compound	space group	case	method	remark	maximum zone-center phonon frequency (no LO-TO splitting) [cm-1]
trigonal Ti3C2N	P-3m1	-	MACE-MPA-0 (machine-learned potential)	without LO-TO splitting	684
SnGeSi4	P3m1	at 4 GPa	r2SCAN meta-GGA	without LO-TO splitting	503
B2 ruthenium monoaluminide	Pm-3m	(110) plane strained biaxially by +0.75%	PET-MAD-S 1.6 (machine-learned potential)	without LO-TO splitting	322
TaMoInC	P-3m1	-	MACE-MPA-0 (machine-learned potential)	without LO-TO splitting	534
tetragonal ScTaGa intermetallic	P4/nmm	-	DFT (PBEsol)	without LO-TO splitting	234
orthorhombic copper sulfide Cu2S3	Fdd2	-	DFT (PBEsol)	without LO-TO splitting	340
monoclinic Ga3BN2P2	Pm	-	PET-OMat-S (machine-learned potential)	without LO-TO splitting	822
orthorhombic PbCd2S2Te	Imm2	-	DFT (PBEsol)	doubtful: it relaxed to a cell whose proportions differ from the given one's by over 8%; without LO-TO splitting	297
LaMnCoP2	I-4m2	on the lattice of SrMnCoP2	r2SCAN meta-GGA	without LO-TO splitting	428
CdN6	C2	-	HISS+SOC	without LO-TO splitting	2300
Fe8B3C	P422	-	DFT (PBEsol)	without LO-TO splitting	586
CuAu-type IrNb	-	(110) plane strained biaxially by -0.8%	PET-OMAD-S (machine-learned potential)	without LO-TO splitting	209
BaMgO2	P3121	-	r²SCAN+D3(BJ)	without LO-TO splitting	647
TiS2	Pbca	-	DFT (PBEsol)	without LO-TO splitting	417
trigonal barium calcium zinc silicide BaCaZn2Si2	P-3m1	-	PET-OMAD-S (machine-learned potential)	without LO-TO splitting	297
rhombohedral MnCaSi2O6	R-3	ε_[11-20] = -3%, uniaxial	HSE06 hybrid DFT	without LO-TO splitting	1104
triclinic AlGaCu2S3Se	P1	at the lattice parameters of Cu2InAlS3Se	PET-MAD-S 1.6 (machine-learned potential)	without LO-TO splitting	381
orthorhombic GeSn3Te3Se	Amm2	-	DFT (PBEsol)	without LO-TO splitting	152
monoclinic lithium silver gallium oxide LiAg2Ga3O6	C2/m	-	r²SCAN+D4	without LO-TO splitting	698
CrB-type vanadium monoboride	-	(100) plane strained biaxially by -1.2%	optB88-vdW	without LO-TO splitting	778
orthorhombic ordered Hf0.5Ti0.5Ge2	Amm2	(001) plane strained biaxially by -1.2%	PET-OMat-S (machine-learned potential)	without LO-TO splitting	255
tetragonal strontium platinum germanide SrPtGe3	I4mm	under 5 GPa	HSE12	without LO-TO splitting	248
orthorhombic zirconium vanadium nitride Zr2VN	Immm	-	DFT (PBEsol)	without LO-TO splitting	733
cubic TiNbTa4 intermetallic	F-43m	-	MACE-MPA-0 (machine-learned potential)	without LO-TO splitting	197
trigonal magnesium lead tin sulfide MgPb3Sn2S6	P3m1	-	DFT (PBEsol)	without LO-TO splitting	274
L12 zirconium trialuminide	Pm-3m	under 3 GPa	HSE06 hybrid DFT	without LO-TO splitting	345
orthorhombic Hf2ZrGa3 intermetallic	Cmmm	+2.25% biaxial (001) strain at constant perpendicular cell length	r2SCAN meta-GGA	without LO-TO splitting	206
orthorhombic barium silver tin sulfide BaAg2SnS4	I222	-	HSE06 hybrid DFT	without LO-TO splitting	354
monoclinic Ga2Na2OSe3	C2	ε_[010] = -1%, uniaxial	r2SCAN meta-GGA	without LO-TO splitting	622
rhombohedral BaPtGa2 intermetallic	R-3m	-	DFT (PBEsol)	without LO-TO splitting	187
NiCu3	Pm-3m	on the lattice of NiPt3	DFT (PBEsol)	without LO-TO splitting	135
orthorhombic V2TaSn intermetallic	Cmcm	(001) plane strained biaxially by -1.5%	r2SCAN meta-GGA	without LO-TO splitting	305